Computed values

We ran LDA on r²SCAN+rVV10 geometries on an m-ZrO₂ (1̄11) slab in vacuum (P21/c, 6 cation layers) (with 2 H2O taken up on each face, doped with 2 N for O and 1 O vacancy per 44 Å² cell, dopants in the middle layers) (remark: not checked against measurements) and found that its solution energy (taking up NH3 and giving off H2O) is 3.128 eV per N.
We ran r²SCAN+rVV10 on an isolated TiO₂(101) slab of 6 cation layers cleaved from bulk anatase (I41/amd) (2×1 cell, bare, doped with 2 N for O and 1 O vacancy per 39 Å² cell, dopants in the second cation layer) (remark: not checked against measurements) and found that its solution energy (taking up NH3 and giving off H2O) is 2.723 eV per N and its change on doping in the vacuum-level step (face near the dopants minus far face) is -0.07 eV.